Computed values

Within r²SCAN+D3(BJ), TaNbW₂S₈ [Pmm2, #25] is found to have a formation enthalpy of -1.11 eV/atom.

Within DFT (PBE), ScInO₃ [R3c, #161] is found to have a formation enthalpy of -2.65 eV/atom.

CoAuAl₃ [P3m1, #156] was studied in DFT (PBE) (remark: doubtful: it includes the strain energy of another functional's geometry), where its formation enthalpy equals -0.45 eV/atom.

ZrVS₂Se₂ [Pm, #6] was studied in PBE+D3(BJ), where its formation enthalpy equals -1.10 eV/atom.

Within DFT-LDA, WSn₂ [P6₂22, #180] is found to have a formation enthalpy of 0.41 eV/atom.

Sn₂GeSiO₈ [C2, #5] was studied in SevenNet-0 (machine-learned potential), where its formation enthalpy equals -1.81 eV/atom.

Cs4NaLi3Si2O8 [P1] was studied in DFT (PBEsol) (remark: doubtful: it includes the strain energy of another functional's geometry), where its formation enthalpy equals -2.26 eV/atom.

Within PBE+D3(BJ), CuSiO₃ [Pmma, #51] (remark: not the ground state) is found to have a formation enthalpy of -1.81 eV/atom.

Within DFT-LDA, Zr₂TaC₃ [P-3m1, #164] (remark: doubtful: it includes the strain energy of another functional's geometry) is found to have a formation enthalpy of -0.86 eV/atom.

AlInGa₂Zn₂O₈ [Pm, #6] was studied in PBE+D3(BJ) (remark: doubtful: it includes the strain energy of another functional's geometry), where its formation enthalpy equals -1.86 eV/atom.

ordered Hf₀.₅Zr₀.₅Se₃ [Pm, #6] was studied in PET-OMAD-S (machine-learned potential) (remark: doubtful: it includes the strain energy of another functional's geometry), where its formation enthalpy equals -1.06 eV/atom.

Within DFT (PBEsol), In₃As₂P [Cmc2₁, #36] is found to have a formation enthalpy of -0.19 eV/atom.

B₃Al₂As₅ [C2, #5] was studied in PET-MAD-S 1.6 (machine-learned potential), where its formation enthalpy equals -0.14 eV/atom.

Within AM05, a nanosheet of ScSbSe₂Te [R3m, #160] (1 ML) (remark: doubtful: it includes the strain energy of another functional's geometry) is found to have a formation enthalpy of -0.87 eV/atom.

Within MACE-MPA-0 (machine-learned potential), Sn₅Pb₃S₂Se₂Te₄ [P1, #1] is found to have a formation enthalpy of -0.40 eV/atom.

Hf₂CoNi₂PtSi₄ [Cm, #8] was studied in DFT (PBE) (remark: doubtful: it includes the strain energy of another functional's geometry), where its formation enthalpy equals -0.74 eV/atom.

SiGe [Iba2] was studied in rSCAN (remark: doubtful: it includes the strain energy of another functional's geometry), where its formation enthalpy equals 0.21 eV/atom.

ordered Mg₀.₈Cd₀.₂O [Immm, #71] was studied in MACE-MPA-0 (machine-learned potential), where its formation enthalpy equals -2.44 eV/atom.

Within DFT-LDA, monoclinic CoGe [C2/m, #12] (remark: doubtful: it includes the strain energy of another functional's geometry) is found to have a formation enthalpy of -0.21 eV/atom.

Within DFT (PBEsol), osbornite (TiN) (remark: doubtful: it includes the strain energy of another functional's geometry) is found to have a formation enthalpy of -1.97 eV/atom. As measured, it has a formation enthalpy of -80.5 kcal/mol, or -1.75 eV/atom (face-centred cubic).

Ba₂ZnAsBi [Ima2, #46] was studied in DFT (PBEsol), where its formation enthalpy equals -0.88 eV/atom.

CoNiSi4 [Pmmn] was studied in PET-OMat-S (machine-learned potential), where its formation enthalpy equals -0.43 eV/atom.

Within DFT-LDA, Sc₂Ge₂Se₅ [P-3m1, #164] (remark: doubtful: it includes the strain energy of another functional's geometry) is found to have a formation enthalpy of -0.98 eV/atom.

Within SevenNet-l3i5 (machine-learned potential), CdI₂ [R3m, #160] (remark: doubtful: it includes the strain energy of another functional's geometry) is found to have a formation enthalpy of -0.69 eV/atom. Measurements on CdI2 (hexagonal) find a formation enthalpy of -0.7024 eV/atom (298 K).

CsHfBr₃ [P6₃/mmc, #194] was studied in PET-OMat-S (machine-learned potential), where its formation enthalpy equals -1.39 eV/atom.

Within PET-OMat-S (machine-learned potential), PtS [P42/mmc] is found to have a formation enthalpy of -0.44 eV/atom. In the lab, it shows a formation enthalpy of -83.1 kJ/mol (cooperite (B17), 298 K).

MnFeRh₂ [Fm-3m, #225] was studied in PET-OMat-S (machine-learned potential), where its formation enthalpy equals -0.10 eV/atom.

Within DFT-LDA, TiMoN2 [P-3m1] is found to have a formation enthalpy of -1.43 eV/atom.

Zn₃SO₂ [Cmc2₁, #36] was studied in DFT (PBE), where its formation enthalpy equals -1.19 eV/atom.

Within DFT (PBE), monoclinic ZrO₂ (remark: doubtful: it includes the strain energy of another functional's geometry) is found to have a formation enthalpy of -3.49 eV/atom. In experiments on it, the formation enthalpy is -259 kcal/mol (monoclinic, 298 K).

CsTlClBr [P4mm] was studied in PET-OMAD-S (machine-learned potential), where its formation enthalpy equals -1.43 eV/atom.

2H-WTe₂ [P6₃/mmc, #194] was studied in PET-OMat-S (machine-learned potential) (remark: doubtful: it includes the strain energy of another functional's geometry), where its formation enthalpy equals -0.07 eV/atom. Measurements on WTe2 (Pmn21) find a formation enthalpy of -38 kJ/mol (single crystal, 298.15 K, fluorine combustion calorimetry).